Computed values

hybrid DFT (HSE06) predicts that an interstitial H2O (molecular or as 2 OH) in low-density amorphous InGaZnO4 (ρ = 5.53 g/cm³) (at a site beside a void where it rests at charge 0 as two hydroxyls, with O bonded to Zn at 1.92 Å, In at 2.13 Å, and O bonded to Zn at 1.89 Å, Zn at 1.93 Å) (remark: a learned potential made the glass; not checked against measurements, and a related check on crystals missed; one site in one model) has an energy change on splitting the molecule into two hydroxyl groups of -0.29 eV.
hybrid DFT (HSE06) predicts that absorbed moisture (a single H2O, molecular or as two -OH groups) in amorphous indium-gallium-zinc oxide with a metal atom ratio of 3:2:1 (at a site beside a void where it rests at charge 0 as two hydroxyls, with O bonded to In at 2.19 Å, In at 2.27 Å, In at 2.38 Å, and O bonded to Ga at 1.96 Å, Ga at 2.02 Å) (remark: a learned potential made the glass; not checked against measurements, and a related check on crystals missed; one site in one model) has an energy change on splitting the molecule into two hydroxyl groups of -0.13 eV.
DFT (r2SCAN) predicts that absorbed moisture (a single H2O, molecular or as two -OH groups) in amorphous indium-gallium-zinc oxide with a metal atom ratio of 2:1:1 (at a site beside a void where it rests at charge 0 as two hydroxyls, with O bonded to Ga at 1.99 Å, In at 2.17 Å, In at 2.49 Å, and O bonded to In at 2.04 Å, In at 2.15 Å) (remark: a learned potential made the glass; not checked against measurements, and a related check on crystals missed; one site in one model) has an energy change on splitting the molecule into two hydroxyl groups of -0.62 eV.
hybrid DFT (HSE06) gives absorbed moisture (a single H2O, molecular or as two -OH groups) in amorphous indium-gallium-zinc oxide with a metal atom ratio of 1:3:6 (at a site beside a void where it rests at charge 0 as two hydroxyls, with O bonded to Zn at 1.93 Å, Zn at 1.93 Å, and O bonded to Ga at 1.86 Å, Zn at 1.92 Å) (remark: a learned potential made the glass; not checked against measurements, and a related check on crystals missed; one site in one model; includes a lasting rearrangement of the glass) an energy change on splitting the molecule into two hydroxyl groups of -0.62 eV.
hybrid DFT (HSE06) predicts that amorphous Ga2O3 after uptake of one water molecule (molecular, or dissociative to give two OH) (at a site beside a void where it rests at charge 0 as two hydroxyls, with O bonded to Ga at 1.90 Å, Ga at 1.97 Å, and O bonded to Ga at 1.91 Å, Ga at 2.02 Å) (remark: a learned potential made the glass; not checked against measurements, and a related check on crystals missed; one site in one model) has an energy change on splitting the molecule into two hydroxyl groups of -0.38 eV.
HSE06 (relaxed in HSE06) predicts that one added water molecule (whole or as two hydroxyls) in amorphous Ga-Zn oxide (Ga:Zn = 2:1) (at a site beside a void where it rests at charge 0 as a whole molecule, with O bonded to Zn at 2.14 Å) (remark: a learned potential made the glass; not checked against measurements, and a related check on crystals missed; one site in one model; includes a lasting rearrangement of the glass) has an energy change on splitting the molecule into two hydroxyl groups of -0.01 eV.
HSE06 (relaxed in HSE06) predicts that one added water molecule (whole or as two hydroxyls) in amorphous In-Ga-Zn oxide (In:Ga:Zn = 10:1:1) (mean over sites beside voids) (remark: a learned potential made the glass; not checked against measurements, and a related check on crystals missed) has an energy change on splitting the molecule into two hydroxyl groups of -0.73 eV.
DFT (r2SCAN) gives absorbed moisture (a single H2O, molecular or as two -OH groups) in amorphous indium-gallium-zinc oxide with a metal atom ratio of 1:4:1 (at a site beside a void where it rests at charge 0 as two hydroxyls, with O bonded to Ga at 1.84 Å, Zn at 2.09 Å, and O bonded to In at 2.21 Å, In at 2.26 Å, In at 2.44 Å) (remark: a learned potential made the glass; not checked against measurements, and a related check on crystals missed; one site in one model) an energy change on splitting the molecule into two hydroxyl groups of -0.85 eV.
hybrid DFT (HSE06) gives one added water molecule (whole or as two hydroxyls) in amorphous Ga-Zn oxide (Ga:Zn = 1:1) (at a site beside a void where it rests at charge 0 as two hydroxyls, with O bonded to Zn at 2.10 Å, Zn at 2.16 Å, Ga at 2.16 Å, and O bonded to Ga at 1.88 Å, Zn at 2.17 Å, Zn at 2.44 Å) (remark: a learned potential made the glass; not checked against measurements, and a related check on crystals missed; one site in one model) an energy change on splitting the molecule into two hydroxyl groups of -0.38 eV.
HISS predicts that absorbed moisture (a single H2O, molecular or as two -OH groups) in amorphous indium-gallium-zinc oxide with a metal atom ratio of 1:3:2 (at a site beside a void where it rests at charge 0 as two hydroxyls, with O bonded to Zn at 2.03 Å, Zn at 2.07 Å, In at 2.17 Å, and O bonded to Zn at 1.98 Å, Ga at 2.03 Å) (remark: a learned potential made the glass; not checked against measurements, and a related check on crystals missed; one site in one model; includes a lasting rearrangement of the glass) has an energy change on splitting the molecule into two hydroxyl groups of -0.31 eV.
hybrid DFT (HSE06) predicts that absorbed moisture (a single H2O, molecular or as two -OH groups) in amorphous indium-gallium-zinc oxide with a metal atom ratio of 4:2:3 (at a site beside a void where it rests at charge 0 as two hydroxyls, with O bonded to Zn at 2.00 Å, In at 2.28 Å, In at 2.30 Å, and O bonded to Ga at 1.92 Å, In at 2.25 Å) (remark: a learned potential made the glass; not checked against measurements, and a related check on crystals missed; one site in one model) has an energy change on splitting the molecule into two hydroxyl groups of -0.90 eV.
HISS predicts that one added water molecule (whole or as two hydroxyls) in amorphous In-Ga-Zn oxide (In:Ga:Zn = 1:1:4) (at a site beside a void where it rests at charge 0 as two hydroxyls, with O bonded to Zn at 2.06 Å, Zn at 2.07 Å, Zn at 2.14 Å, and O bonded to Ga at 2.02 Å, Zn at 2.03 Å, Zn at 2.24 Å) (remark: a learned potential made the glass; not checked against measurements, and a related check on crystals missed; one site in one model) has an energy change on splitting the molecule into two hydroxyl groups of -0.68 eV.